the gas-phase reaction Zr(OMe)4(thf) → Zr(OMe)4 + THF (thf: tetrahydrofuran) was studied in ωB97M(2)//PBE0-D3(BJ) (remark: not checked against measurements), where its bond dissociation enthalpy at 298 K equals 51.6 kJ/mol.

An N atom (bonded to 2 C and Hf; one of 2 alike) of intact adsorbed Hf(NMe2)4 on bare (-111) surface of monoclinic ZrO₂ (adsorbate coverage of 0.75 per nm²) was studied in HSE06 ΔSCF on r2SCAN+rVV10 geometries (remark: its lab check passed, but had no case like this), where its core-level N 1s binding energy (from the vacuum level of the adsorbate-free surface, calibrated to one measured line) equals 402.24 eV.

the AlHI₂ adsorbate on the Al/Rh-terminated RhAl(110) facet was studied in rev-vdW-DF2 (remark: this method missed its lab check; a bond is so stretched that an adsorbate may be little more than its pieces; some starts fell apart, so it may be short-lived), where its adsorption energy (negative if bound) equals -3.11 eV and its formation energy (against Al(s), HI(g) and H2(g)) equals -4.53 eV.

Within r2SCAN+rVV10 on rescaled rev-vdW-DF2 geometries, W in place of one Si atom in the top plane of the Si-terminated MnP-type RhSi(011) surface (axes b < a < c) (remark: the same calculation in rev-vdW-DF2 missed its lab check on pure metals; magnetic, but relaxed without spin; reference state: a whole plane shifted sideways, so it may depend on the slab's size) is found to have a segregation energy (from the like site 4.2 Å deep, negative if this site is favored) of 0.35 eV.

the gas-phase dissociation AlBr3(SMe2) → AlBr3 + Me2S was studied in ωB97M-V//ωB97X-D3(BJ) (remark: not checked against measurements), where its bond dissociation energy at 0 K equals 1.25 eV.

the gas-phase dissociation BBr3(CO)⁻ → BBr2(CO)⁻ + Br was studied in ωB97M-V//ωB97X-D3(BJ) (remark: not checked against measurements), where its dissociation energy at 0 K equals 2.75 eV.

A phosphorus substitutional on oxygen (P_{O}) in wurtzite ZnO (charge 0, spin 1/2, about C1 symmetry, nucleus: O with 4 Zn at 1.96 to 1.99 Å, 3.29 Å from the atom with the most spin) was studied in DD-PBE0 on HSE06 geometries, where its isotropic ¹⁷O hyperfine coupling a equals -11.9 MHz, its axial ¹⁷O hyperfine coupling b (A∥ = a + 2b) equals -5.20 MHz, its quadrupole coupling eQVzz/h of ¹⁷O equals -0.60 MHz and its net spin on the atom (in its Voronoi cell) equals 0.030 electrons.

R3m-phase InGaZnO₄ doped on the Ga site at Ge/(Ge + Ga) = 25 at.% (3.1×10²¹ Ge atoms/cm³) (crystal with separate Ga and Zn layers, neutral dopants in a periodic supercell, undoped r2SCAN lattice parameters, without SOC) was studied in TASK on r2SCAN geometries (remark: not checked against measurements), where its calculated band gap of the undoped host equals 2.669 eV.

Within r2SCAN+rVV10 on r2SCAN geometries, an extra Ru atom in fluorosilicate glass (SiOF) with 7% F (mean over cells' lowest sites) (remark: not checked against measurements; the glass is a bond-switching model; inside a band) is found to have a transition level above valence band (+3/+2) of -1.17 eV.

Within HSE06 on r2SCAN geometries, an additional Sb atom in porous low-k organosilicate (SiCOH) containing two CH3 groups for every three Si (charge +2, Fermi level at the gap centre, ⟨lowest-energy site⟩ averaged over the simulation cells) (remark: not checked against measurements; the glass is a bond-switching model) is found to have a solution energy (against a free Sb atom) of 2.64 eV.

A free-standing 1.41 nm thick (10-10) film of Ru [P63/mmc] (12 atomic layers, both faces Ru-terminated and cut 0.78 Å above the next layer) was studied in RPBE on rescaled r2SCAN geometries (remark: functionals differ widely on its moments), where its largest atomic magnetic moment equals 0.30 μB, its lowest atomic magnetic moment (negative if opposed to the largest) equals 0.00 μB and its net sum of the atomic magnetic moments (per 12-atom cell) equals 0.88 μB.

Within DFT (r2SCAN), an extra Cu atom in amorphous SiO2 of ordinary density, built by bond switching (charge 0, mean over cells' lowest sites) (remark: not checked against measurements; the glass is a bond-switching model) is found to have a solution energy (against bulk Cu) of 3.57 eV and a solution energy (against a free Cu atom) of -0.33 eV.

An O atom (bonded to 1 In, 2 Ga and 1 Zn; to 1 In and 2 Ga without the defect; 3.48 Å from the defect) at an O vacancy holding two H (charge +2; as one H on metal and a hydroxyl; the missing O was bonded to 1 In and 2 Ga; nearest metals Ga at 1.9 Å, Ga at 2.1 Å, In at 2.3 Å, Zn at 2.9 Å and Zn at 3.1 Å) in amorphous InGaZnO₄ was studied in DFT (r2SCAN) (remark: not checked against measurements; a learned potential made the glass; includes a lasting rearrangement of the glass; without the cell's charged background, about 0.2 eV higher per unit of positive charge; with the core hole its sign may differ), where its initial-state O 1s binding-energy shift (relative to its element's mean in the defect-free film) equals 0.12 eV and its initial-state O 1s binding-energy shift (relative to the same atom without the defect) equals -0.42 eV.

polar orthorhombic (Pca21) ZrO₂ with Ga on 6.25% of the cation sites and Ta on 6.25% of the cation sites (fully relaxed, single Zr₂₈Ga₂Ta₂O₆₄ SQS) was studied in DFT (r2SCAN) (remark: not checked against measurements), where its Hill bulk modulus equals 182 GPa and its Hill shear modulus equals 95 GPa.

the reaction CHC* → C2* + H* on Mo(321) was studied in optB88-vdW//rev-vdW-DF2 (remark: not checked against measurements), where its reaction energy (each species adsorbed separately) equals -0.24 eV.

Al-substituted wurtzite Zn₀.₆₇Mg₀.₃₃O (cation-site fraction 4.17%) with compensating cation vacancies (cation-site fraction 2.08%) (fully relaxed, single Zn₂₉Mg₁₆Al₂O₄₈ SQS) was studied in DFT (r2SCAN) (remark: not checked against measurements), where its static permittivity perpendicular to c (at fixed strain) equals 7.30 and its static permittivity along c (at fixed strain) equals 8.52.